[HSE06 ΔSCF on r2SCAN+rVV10 geometries] hydroxyl-covered monoclinic HfO₂(1̄11) with OH densities of 2.3 nm⁻² (terminal) and 2.3 nm⁻² (bridging), Cl atom (in Cl5W; bonded to W; Cl-W 2.28 Å; one of 2 alike) of reacted WCl6 (split into Cl5W (on Hf and O) and Cl (on Hf)), coverage 0.76 per nm² (remark: not checked against measurements; other products may be lower; less sure, as electrons probably drifted into a level that the hole pulls down): Cl 2p3/2 core-electron binding energy shift (ΔCEBE) relative to Cl bound to W in an isolated WCl₆ molecule = -1.24 eV
[RPBE ΔSCF on r2SCAN+rVV10 geometries] clean (110) surface of tungsten, Cl atom (bonded to Al) of intact adsorbed AlCl3, coverage 0.88 per nm² (remark: not checked against measurements; at best metastable, as a reacted form is lower; a charge-transfer final state, so the main line may lie higher): ΔBE(Cl 2p3/2) vs. Cl bonded to Al in AlCl₃(g) (adsorbate-free surface work function Φ added) = -3.07 eV
[r2SCAN ΔSCF on r2SCAN+rVV10 geometries] amorphous SiO₂ with 4.1 OH groups/nm², Cl atom (in Cl2Mo; bonded to Mo; Cl-Mo 2.24 Å) of the adsorbed product of the step O-H* + (O)2MoCl3* → (O)3MoCl2* + HCl (earlier: MoCl5 binds at O-H and loses Cl as HCl, then the grafted group loses Cl as HCl to another O-H), coverage 0.69 per nm² (remark: not checked against measurements; one small patch, and a learned potential made the glass; the surface is metastable, as it has a lower form; the product may have lower forms): Cl 2p3/2 core-electron binding energy shift (ΔCEBE) relative to Cl bound to H in an isolated HCl molecule = -1.98 eV, Cl 2p3/2 BE shift, initial-state part (reference: Cl bonded to H in gas-phase HCl) = 0.44 eV, core-hole screening part of the Cl 2p3/2 CLS relative to Cl bonded to H in an isolated HCl molecule = -2.42 eV
[r2SCAN ΔSCF on r2SCAN+rVV10 geometries] clean (111) surface of copper, Cl atom (bonded to Al, and to Cu of the surface; Cl-Al 2.20 Å, Cl-surface Cu 2.60 Å) of intact adsorbed Al2Cl6, coverage 1.14 per nm² (remark: not checked against measurements; partly dissociated, with a bond stretched by over 18%; at best metastable, as a reacted form is lower): ΔBE(Cl 2p3/2) vs. Cl bonded to Al in Al₂Cl₆(g) (adsorbate-free surface work function Φ added) = -2.76 eV, Cl 2p3/2 BE shift, initial-state part (adsorbate-free surface WF added, reference: Cl bonded to Al in gas-phase Al₂Cl₆) = -0.01 eV, electronic relaxation part of the work-function-corrected chlorine 2p3/2 XPS shift vs. Cl attached to Al in Al₂Cl₆ vapour (Φ of the adsorbate-free surface added) = -2.75 eV